First-principles data

| Crystal | Symmetry | System | Theory | Remark | Result |
|---|---|---|---|---|---|
| zinc oxide (ZnO) | - | substitutional C on the O site, charge +4, C relaxed off the site, like an interstitial beside a vacancy, no free-carrier scattering, 1e20 defects/cm³ | r2SCAN + T-matrix and Boltzmann transport | this method missed its lab check on dopants that give free carriers; rough, as an atom is too loosely held to be harmonic | average defect scattering rate of 1.5 THz phonons from mass contrast alone 0.0029 ns⁻¹; average defect scattering rate of 2 THz phonons from mass contrast alone 0.0089 ns⁻¹; average defect scattering rate of 3 THz phonons from mass contrast alone 0.072 ns⁻¹; average defect scattering rate of 4 THz phonons from mass contrast alone 0.066 ns⁻¹ |
| zinc indium gallium oxide (ZnInGaO₄) | R3m, #160 | substitutional P on the Zn site, ordered model, charge +3, no free-carrier scattering, 1e20 defects/cm³ | PBEsol (partly with r2SCAN force constants) + T-matrix and Boltzmann transport | the same calculation in r2SCAN missed its lab check on dopants that give free carriers; the real, disordered material conducts heat much less well | average defect scattering rate of 1.5 THz phonons from mass contrast alone 0.15 ns⁻¹ |
| MgO | Fm-3m | Pd on Mg's site, charge +2, no free-carrier scattering, 1e20 defects/cm³ | HSE06 (partly with r2SCAN force constants) + T-matrix and Boltzmann transport | the same calculation in r2SCAN missed its lab check on dopants that give free carriers | average defect scattering rate of 2 THz phonons from mass contrast alone 1.6 ns⁻¹; average defect scattering rate of 3 THz phonons from mass contrast alone 18 ns⁻¹; average defect scattering rate of 4 THz phonons from mass contrast alone 230 ns⁻¹; average defect scattering rate of 6 THz phonons from mass contrast alone 81 ns⁻¹; average defect scattering rate of 8 THz phonons from mass contrast alone 30 ns⁻¹; average defect scattering rate of 12 THz phonons from mass contrast alone 21 ns⁻¹ |